LDA (VWN) predicts that the intermetallic PtCu2 (11-20) surface (P-3m1, No. 164) (film thickness 5.4 Å) has a mean density of states in a window of roughly ±0.2 eV centred on EF of 0.428 states/eV per atom.
DFT-PBE predicts that the (001) facet of TiN (titanium nitride) (film thickness 8.5 Å) has a mean density of states in a window of roughly ±0.2 eV centred on EF of 0.571 states/eV per atom.
DFT (LDA) predicts that a (001)-oriented slab of Ba2CuO3 (barium copper oxide) (thickness ≈ 13 Å, indices referred to the ordered cell, Pb substituted for the outermost Ba) (remark: doubtful) has a mean density of states in a window of roughly ±0.2 eV centred on EF of 0.107 states/eV per atom.
DFT-PBEsol predicts that the (100) surface of HfTa4C5 (C2/m) (9.1 Å film) has a mean density of states in a window of roughly ±0.2 eV centred on EF of 0.437 states/eV per atom.
LDA (VWN) gives the (110) facet of TiTaC2 (titanium tantalum carbide) (P4/mmm, No. 123) (film thickness 13.3 Å) a mean density of states in a window of roughly ±0.2 eV centred on EF of 0.314 states/eV per atom.
DFT-PBE predicts that the bcc Li (110) surface (film thickness 9.7 Å) has a mean density of states in a window of roughly ±0.2 eV centred on EF of 0.514 states/eV per atom.
DFT (LDA) predicts that the (001) facet of Ni3Sn2Sb2 (nickel tin antimonide) (C2/m, No. 12) (film thickness 5.0 Å) has a mean density of states in a window of roughly ±0.2 eV centred on EF of 0.587 states/eV per atom.
DFT-PBE predicts that the Heusler TiFe2Sn (110) surface (Fm-3m, No. 225) (film thickness 6.3 Å) (remark: doubtful) has a mean density of states in a window of roughly ±0.2 eV centred on EF of 1.396 states/eV per atom.
RPBE predicts that γ-TiCu has a mean density of states in a window of roughly ±0.2 eV centred on EF of 0.634 states/eV per atom and an avg. Fermi velocity vF of 3.536 10⁵ m/s.
DFT-PBEsol predicts that the intermetallic CuSn4 (110) surface (Ccce, No. 68) (film thickness 11.3 Å) has a mean density of states in a window of roughly ±0.2 eV centred on EF of 0.457 states/eV per atom.
RPBE gives a (10-11)-oriented slab of Sb (≈11 Å thick, Sb → Bi substitution at the outermost Sb sites) (remark: doubtful: a label or description may not fit the structure that was computed) a mean density of states in a window of roughly ±0.2 eV centred on EF of 0.105 states/eV per atom.
DFT-PBE predicts that the MoGeSi (110) surface (I4mm, No. 107) (film thickness 9.1 Å) has a mean density of states in a window of roughly ±0.2 eV centred on EF of 0.516 states/eV per atom.
rev-vdW-DF2 predicts that the (001) surface of tetragonal WSi2 (I4/mmm) (7.8 Å film) has a mean density of states in a window of roughly ±0.2 eV centred on EF of 0.617 states/eV per atom.
DFT-PBE predicts that HfZrTi2N4 (I4/mmm) has a mean density of states in a window of roughly ±0.2 eV centred on EF of 0.393 states/eV per atom.
DFT-PBEsol predicts that the intermetallic Co2NiAl (100) surface (I4/mmm, No. 139) (film thickness 7.0 Å) has a mean density of states in a window of roughly ±0.2 eV centred on EF of 1.297 states/eV per atom, a spin polarisation in the vicinity of the Fermi level of -66.99 % and a largest single-site spin moment (m_max) of 1.372 μ_B.
DFT-PBE predicts that the B2 FeRh (110) surface (Pm-3m, No. 221) (film thickness 10.6 Å) has a mean density of states in a window of roughly ±0.2 eV centred on EF of 0.816 states/eV per atom, a spin polarisation in the vicinity of the Fermi level of -68.70 % and a largest single-site spin moment (m_max) of 3.267 μ_B.
DFT (LDA) gives the (11-20) surface of CoAuAl3 (P3m1) (6.1 Å film) a mean density of states in a window of roughly ±0.2 eV centred on EF of 0.462 states/eV per atom.
DFT-PBEsol predicts that the (110) surface of B2 MnPd (Pm-3m) (17.4 Å film) (remark: not the ground state) has a mean density of states in a window of roughly ±0.2 eV centred on EF of 0.493 states/eV per atom and a spin polarisation in the vicinity of the Fermi level of -38.04 %.
RPBE gives trigonal BaSi2 a mean density of states in a window of roughly ±0.2 eV centred on EF of 0.339 states/eV per atom and an avg. Fermi velocity vF of 5.541 10⁵ m/s.
DFT-PBEsol gives the (11-20) facet of ZrNbC2 (zirconium niobium carbide) (R-3m, No. 166) (film thickness 9.6 Å) a mean density of states in a window of roughly ±0.2 eV centred on EF of 0.373 states/eV per atom.
DFT-PBEsol gives Sn4Ge3 (tin germanide) (C2/m, No. 12) a mean density of states in a window of roughly ±0.2 eV centred on EF of 0.451 states/eV per atom.
rev-vdW-DF2 predicts that the (100) facet of ThSb2 (thorium antimonide) (P4/nmm, No. 129) (film thickness 6.5 Å) has a mean density of states in a window of roughly ±0.2 eV centred on EF of 0.868 states/eV per atom.
DFT (LDA) predicts that TaSiAs (P4/nmm, No. 129) has a mean density of states in a window of roughly ±0.2 eV centred on EF of 0.252 states/eV per atom.
DFT (r2SCAN) gives the (001) facet of SnTe2 (tin telluride) (Pa-3, No. 205) (film thickness 11.2 Å) a mean density of states in a window of roughly ±0.2 eV centred on EF of 0.348 states/eV per atom.
DFT-PBEsol predicts that intermetallic PtNi2 (P21/m, No. 11) has a mean density of states in a window of roughly ±0.2 eV centred on EF of 1.604 states/eV per atom, a spin polarisation in the vicinity of the Fermi level of -68.14 % and a largest single-site spin moment (m_max) of 0.712 μ_B.
WC predicts that a (010)-oriented slab of PtGe (platinum germanide) (≈7 Å thick, Pt → Pd substitution at the outermost Pt sites) has a mean density of states in a window of roughly ±0.2 eV centred on EF of 0.402 states/eV per atom.
DFT (LDA) predicts that the (001) facet of WIrO4 (tungsten iridium oxide) (P21/c, No. 14) (film thickness 10.4 Å) (remark: doubtful) has a mean density of states in a window of roughly ±0.2 eV centred on EF of 0.291 states/eV per atom.
DFT-PBEsol gives TiWSi4 (titanium tungsten silicide) (Amm2, No. 38) a mean density of states in a window of roughly ±0.2 eV centred on EF of 0.534 states/eV per atom.
DFT-PBEsol gives the (100) facet of SnPtTe4 (tin platinum telluride) (C2/m, No. 12) (film thickness 21.9 Å) a mean density of states in a window of roughly ±0.2 eV centred on EF of 0.409 states/eV per atom.
vdW-DF-C09 predicts that a (0001)-oriented slab of Ag (≈14 Å thick, Ag → Ti substitution at the outermost Ag sites) has a mean density of states in a window of roughly ±0.2 eV centred on EF of 0.900 states/eV per atom, a spin polarisation in the vicinity of the Fermi level of 14.81 % and a largest single-site spin moment (m_max) of 0.877 μ_B.
DFT-PBE gives the (010) surface of HfZrNiP (P21/m) (5.4 Å film) a mean density of states in a window of roughly ±0.2 eV centred on EF of 1.179 states/eV per atom.
DFT (LDA) predicts that a (001)-oriented slab of TiSi2 (titanium silicide) (approximately 11 Å thick) has a mean density of states in a window of roughly ±0.2 eV centred on EF of 0.589 states/eV per atom.